- Cs1 Rh2 S2(001) (I4/mmm, #139), alt. termination: GGA-PBE γ_surf 0.4 J/m^2
- L12 Pt3Ga (Pm-3m), (211) surface: r²SCAN γ_surf 1.8 J/m^2
- B1 Pd3 Sc1(210) (Pm-3m, #221): r2SCAN+rVV10 (remark: perhaps lowered by a distortion) γ_surf 1.6 J/m^2
- Y2C electride (R-3m), (10-17) surface: r2SCAN+rVV10 γ_surf 1.2 J/m^2
- Mg1 S1 Se1 Zn1(10-10) (P3m1, #156): r2SCAN+rVV10 γ_surf 0.6 J/m^2
- Heusler ScNi2Al(331), without spin polarization: r²SCAN γ_surf 1.8 J/m^2
- Ho1 Ir1 Si3(101) (I4mm, #107): r²SCAN γ_surf 1.4 J/m^2
- Ba1 Hg1 Pd1(10-13) (P6_3/mmc, #194): r²SCAN γ_surf 0.6 J/m^2
- LiY2CI2 (P-3m1), (10-13) surface: r²SCAN γ_surf 0.5 J/m^2
- BaY2PtO5 (P4/mbm), (201) surface: r²SCAN γ_surf 1.5 J/m^2
- Ba2CaB6O12 (R-3), (0001) surface: r2SCAN+rVV10 γ_surf 0.6 J/m^2
- Cu4 Ge4 Nd3(011) (Immm, #71): r²SCAN γ_surf 1.2 J/m^2